First-principles data

The (11-20) surface plane of rhombohedral Cr$_2$ZnC (R-3m, No. 166) (7.0 Å thick film) was studied in r2SCAN, where its net magnetic moment equals 1.23 μB/atom.

Within HSE06, tetragonal Hg$_5$SeTe$_4$ (I-4, No. 82) is found to have a calculated gap between filled and empty levels of 0.000 eV.

Within HSE06, the (11-20) surface plane of rhombohedral MgTi$_2$C (R-3m, No. 166) (9.2 Å thick film) is found to have a density of states within about 0.2 eV of the Fermi level of 0.602 states/eV per atom.

Within PBEsol, triclinic Mn$_3$Fe$_6$Co$_4$Ni$_2$ (P-1, No. 2) (remark: doubtful) is found to have a volume of 10.3 Å³/atom.

orthorhombic Ta$_4$TiC$_5$ (Immm, No. 71) was studied in MACE-MPA-0 (machine-learned potential), where its bulk modulus equals 352 GPa.

Within r²SCAN+SOC, Ti4Si2CdSb5 (Cm) (far pair) is found to have a density of states within about 0.4 eV of the Fermi level of 0.541 states/eV per atom.

Within HSE06, hexagonal Ag$_2$V$_3$S$_6$Te (P-62m, No. 189) is found to have a density of states within about 0.4 eV of the Fermi level of 0.329 states/eV per atom.

Within HSE06, the neutral point defect $\mathrm{In_{i}}$ in monoclinic SrAg$_4$In$_8$ (C2/m, No. 12) (26 atoms/cell) is found to have a density of states within about 0.4 eV of the Fermi level of 0.300 states/eV per atom.

cubic CuS (F-43m, No. 216) was studied in PBEsol+DMFT, where its largest lasting moment of a d shell in the paramagnet equals 0.030 μB, its largest instantaneous moment of a d shell equals 0.557 μB and its mass enhancement of the quasiparticles equals 1.040.

Within r²SCAN+SOC, the (110) surface plane of tetragonal La$_3$Zn$_2$Al (P4/mmm, No. 123) (10.4 Å thick film) is found to have a surface energy of 0.81 J/m2.

The point defect $\mathrm{Se_{Te}}$ (next to 3 Pb and 3 Sn) in rhombohedral Pb$_3$SnTe$_4$ (R-3m, No. 166) (substitution level 1/16) was studied in PET-OMat-S (machine-learned potential), where its substitution energy equals -0.23 eV.

Within SG4, the (010) surface of Mg2La3In4 (C2/m) (5.0 Å film) is found to have a work function of 3.42 eV.

The (11-20) surface plane of rhombohedral RuNi$_2$Cu (R3m, No. 160) (3.8 Å thick film) was studied in r2SCAN (remark: doubtful), where its density of states within about 0.2 eV of the Fermi level equals 0.854 states/eV per atom.

Within r2SCAN, the point defect $\mathrm{Mn_{V}}$ (site 2 of 3) in orthorhombic V$_5$Cr (Cmmm, No. 65) (x_Mn = 10%) is found to have a lattice constant a of 4.023 Å, a lattice constant b of 12.79 Å, a lattice constant c of 2.938 Å, a mean distance from the doped site to its 14 nearest neighbours of 2.704 Å and a change in volume per atom of -2.351 %.

trigonal La$_3$Rh$_9$B$_2$Ge (P-3m1, No. 164) was studied in PBEsol, where its density of states within about 0.4 eV of the Fermi level equals 0.556 states/eV per atom, its shear modulus (Hill average) equals 33.98 GPa, its Young's modulus (Hill average) equals 95.43 GPa, its elastic constant C11 equals 215.9 GPa, its elastic constant C12 equals 133.4 GPa and its elastic constant C13 equals 154.4 GPa.

La2IrPd3Ga4 (P-4m2) was studied in HSE06, where its density of states within about 0.4 eV of the Fermi level equals 0.522 states/eV per atom.